Calculated properties

a-InZnO (In:Zn = 1:2), O atom (bonded to 2 In and 2 Zn at 1.97 to 2.27 Å), sample 5, generated by quenching, no defect introduced; HSE06 on r²SCAN geometries (remark: such values missed their lab check; a learned potential made the glass); quadrupole coupling C_Q of ¹⁷O: 3.41 MHz
amorphous multicomponent oxide with In, Ga and Zn cations in a mole ratio of 2:3:1, O atom (bonded to 3 In and 1 Ga; 2.98 Å from the defect) at an O vacancy (charge +2; the missing O was bonded to 1 In, 1 Ga and 1 Zn; nearest metals Zn at 2.3 Å, In at 2.4 Å, Ga at 2.6 Å, In at 3.0 Å and In at 3.2 Å); r²SCAN (remark: such values missed their lab check; a learned potential made the glass; includes a lasting rearrangement of the glass); quadrupole coupling C_Q of ¹⁷O: -1.25 MHz; field-gradient asymmetry η: 0.77
amorphous multicomponent oxide with In, Ga and Zn cations in a mole ratio of 4:1:1, O atom (bonded to 4 In; 3.43 Å from the defect) at an O vacancy with one H 3.2 Å away (charge -1; as H on metal; the missing O was bonded to 2 In, 1 Ga and 1 Zn; the metals nearest to the vacant site are Ga at 1.5 Å, In at 1.9 Å, In at 2.1 Å, Ga at 3.7 Å and In at 3.8 Å); HSE06 on r²SCAN geometries (remark: such values missed their lab check; a learned potential made the glass; it may ionize in a larger cell; metals trap two of the electrons, and in HSE06 such forms are almost never as stable as charge +1; includes a lasting rearrangement of the glass); quadrupole coupling C_Q of ¹⁷O: -2.57 MHz
a-InGaO (In:Ga = 1:5), O atom (bonded to 2 In and 2 Ga; 3.32 Å from the defect) at an O vacancy holding one H (charge -1; as H on metal; the missing O was bonded to 1 In and 2 Ga; nearest metals Ga at 1.6 Å, In at 1.7 Å, Ga at 2.2 Å, Ga at 3.3 Å and In at 3.4 Å); HSE06 on r²SCAN geometries (remark: such values missed their lab check; a learned potential made the glass; metals trap two of the electrons, and in HSE06 such forms are almost never as stable as charge +1; includes a lasting rearrangement of the glass); quadrupole coupling C_Q of ¹⁷O: 2.65 MHz
amorphous multicomponent oxide with In, Ga and Zn cations in a mole ratio of 3:2:1, O atom (bonded to 2 In and 2 Ga; 3.52 Å from the defect) at interstitial H (charge -1; as a hydroxyl; nearest metals Ga at 2.6 Å, In at 2.7 Å, In at 2.8 Å, In at 3.0 Å and In at 3.4 Å); HSE06 on r²SCAN geometries (remark: such values missed their lab check; a learned potential made the glass; it may ionize in a larger cell; metals trap two of the electrons, and in HSE06 such forms are almost never as stable as charge +1); quadrupole coupling C_Q of ¹⁷O: -2.37 MHz
amorphous In-Ga-Zn oxide (In:Ga:Zn = 1:4:1), O atom (bonded to 3 Ga at 1.83 to 1.96 Å), defect-free, quenched sample 4; HSE06 on r²SCAN geometries (remark: such values missed their lab check; a learned potential made the glass); quadrupole coupling C_Q of ¹⁷O: 6.61 MHz
a-InZnO (In:Zn = 5:1), O atom (bonded to 3 In; 3.08 Å from the defect) at an O vacancy with one H 2.1 Å away (charge -1; as H on metal; the missing O was bonded to 3 In; the metals nearest to the vacant site are In at 1.7 Å, In at 1.8 Å, In at 2.2 Å, In at 3.6 Å and In at 3.9 Å); HSE06 on r²SCAN geometries (remark: such values missed their lab check; a learned potential made the glass; the structure isn't a minimum in HSE06; metals trap two of the electrons, and in HSE06 such forms are almost never as stable as charge +1); quadrupole coupling C_Q of ¹⁷O: 6.32 MHz
amorphous multicomponent oxide with In, Ga and Zn cations in a mole ratio of 2:1:1, O atom (bonded to 3 In and 1 Ga; 3.14 Å from the defect) at interstitial H (charge -1; as H on metal; nearest metals In at 1.8 Å, In at 2.7 Å, Zn at 2.8 Å, Zn at 2.9 Å and Zn at 3.5 Å); HSE06 on r²SCAN geometries (remark: such values missed their lab check; a learned potential made the glass; usually not the lowest form at this charge); quadrupole coupling C_Q of ¹⁷O: -1.55 MHz